Ag<sub>2</sub>BiLi<sub>4</sub>Sb (space group P4/nmm), neutral Vac<sub>Ag</sub> defect (next to 8 Li and 4 Sb), cell size N<sub>atoms</sub> = 32; GGA-PBEsol (remark: doubtful); D(E) averaged from about 0.4 eV below to about 0.4 eV above E<sub>F</sub> 0.192 states/eV per atom
PdPtSi<sub>2</sub> (space group Pmn2<sub>1</sub>), neutral Si<sub>Pt</sub> defect, +1.6% biaxial strain in the (001) plane of the ordered structure, 32-atom supercell; DFT-LDA; D(E) averaged from about 0.4 eV below to about 0.4 eV above E<sub>F</sub> 0.290 states/eV per atom